Calculated properties

MACE-MPA-0 (machine-learned potential) gives Nb5CrW4 (Cm) a formation energy of -0.02 eV per atom.
HSE06 gives Sc3Ta2NbC6 (C2/m) (remark: doubtful: it includes the strain energy of another functional's geometry) a formation energy of -0.81 eV per atom.
HSE06 predicts that orthorhombic ordered BaSe<sub>0.25</sub>Te<sub>0.75</sub> (Cmmm) has a formation energy of -2.10 eV per atom.
r2SCAN predicts that tetragonal CoPt<sub>5</sub> (P4/mmm) (remark: doubtful: it includes the strain energy of another functional's geometry) has a formation energy of -0.07 eV per atom.
r2SCAN gives Cr12Ir3Rh (Fm-3) (remark: doubtful: a missing or small moment may come from starting with too little spin, or none) a formation energy of 0.19 eV per atom.
SevenNet-0+D3(BJ) (machine-learned potential) predicts that a two-dimensional crystal of trigonal Li<sub>2</sub>HfBr<sub>6</sub> (P-31m) (1-layer-thick film) has a formation energy of -1.69 eV per atom.
r2SCAN gives rhombohedral BaPdNiZn (R3m) a formation energy of -0.35 eV per atom.
HSE06 predicts that trigonal CoAuIn (P3m1) (remark: doubtful: it includes the strain energy of another functional's geometry) has a formation energy of -0.05 eV per atom.
SevenNet-0+D3(BJ) (machine-learned potential) gives tetragonal ZnAlGaSiAs<sub>4</sub> (I-4) a formation energy of -0.26 eV per atom.
PBEsol predicts that rhombohedral SrIrCuZn (R3m) has a formation energy of -0.16 eV per atom.
PBEsol predicts that monoclinic Ba<sub>3</sub>In<sub>2</sub>Sb<sub>4</sub> (C2/m) has a formation energy of -0.76 eV per atom.
PBEsol gives rhombohedral Y<sub>2</sub>BiTe (R-3m) a formation energy of -1.19 eV per atom.
r2SCAN predicts that tetragonal Ca<sub>5</sub>Ga (P4/mmm) has a formation energy of -0.16 eV per atom.
r2SCAN predicts that trigonal CuRhF<sub>6</sub> (P-31c) has a formation energy of -1.78 eV per atom.
PBEsol gives Mn3CrAl4B4 (Cm) a formation energy of -0.41 eV per atom.
r2SCAN gives rhombohedral La<sub>6</sub>IrCo (R-3) a formation energy of -0.24 eV per atom.
LAK predicts that tetragonal Sb<sub>2</sub>H<sub>8</sub>IBr (P4mm) (remark: doubtful: it includes the strain energy of another functional's geometry) has a formation energy of 0.05 eV per atom.
PET-MAD-S 1.6 (machine-learned potential) gives tetragonal SrMgPt<sub>2</sub>Zn (I-4m2) a formation energy of -0.83 eV per atom.
optB88-vdW predicts that orthorhombic Rb<sub>2</sub>Pt<sub>3</sub>Se<sub>4</sub> (Fmmm) (remark: doubtful: it includes the strain energy of another functional's geometry) has a formation energy of -0.66 eV per atom.
AM05 predicts that orthorhombic TaVFe<sub>2</sub>P<sub>2</sub> (Pmn2<sub>1</sub>) (remark: doubtful: it includes the strain energy of another functional's geometry) has a formation energy of -0.99 eV per atom.
PBEsol predicts that rhombohedral La<sub>3</sub>ScO<sub>6</sub> (R-3) has a formation energy of -3.52 eV per atom.
r2SCAN gives monoclinic ordered Na<sub>0.5</sub>Li<sub>1.5</sub>MnBr<sub>2</sub>Cl<sub>2</sub> (Pm) a formation energy of -1.76 eV per atom.
optPBE-vdW gives tetragonal thorium nitride chloride (P4/nmm) a formation energy of -2.36 eV per atom.
PET-OMat-S (machine-learned potential) predicts that orthorhombic Fe<sub>2</sub>AgS<sub>3</sub> (Cmce) (remark: doubtful: it relaxed to a cell whose proportions differ from the given one's by over 8%) has a formation energy of -0.32 eV per atom.
r2SCAN gives orthorhombic Mn<sub>2</sub>Fe<sub>3</sub>Al<sub>3</sub> (Immm) a formation energy of 0.00 eV per atom.
r2SCAN predicts that monoclinic Ta<sub>3</sub>WSe<sub>8</sub> (Cm) (remark: doubtful: it includes the strain energy of another functional's geometry) has a formation energy of -0.84 eV per atom.
r2SCAN gives tetragonal Fe<sub>4</sub>Pt<sub>5</sub>Ni (P4/mmm) a formation energy of -0.30 eV per atom.
HSE06 gives tetragonal Sn<sub>5</sub>BiSb<sub>4</sub> (I4/mmm) (remark: doubtful: it includes the strain energy of another functional's geometry) a formation energy of 0.06 eV per atom.
PBEsol gives orthorhombic Fe<sub>3</sub>Co<sub>2</sub>Pt<sub>4</sub>Ni (Pmm2) a formation energy of -0.11 eV per atom.
PBEsol gives tetragonal AuAlS<sub>2</sub> (P4<sub>2</sub>/m) a formation energy of -0.65 eV per atom.
r2SCAN+SOC predicts that rhombohedral Pt<sub>3</sub>Ag (R-3m) (remark: doubtful: it includes the strain energy of another functional's geometry) has a formation energy of -0.01 eV per atom.
N12 gives Zr3MnAl3Si2 (P-62m) (remark: doubtful: it includes the strain energy of another functional's geometry) a formation energy of -0.78 eV per atom.